Calculated properties

α-cristobalite SiO2(101) surface with 4.9 single silanol groups per nm², band of the Si-O stretch of OH bonded to Si (the higher in wavenumber of 2 such; one mode per cell) at the reacting site after the step O-H* + Hf(MeCp)2Me(OMe) → O-Hf(MeCp)Me(OMe)* + MeCpH, cell covering 1.6 square nanometres; rev-vdW-DF2 (remark: the product may have lower forms); mean length of the stretching bonds 1.628 Å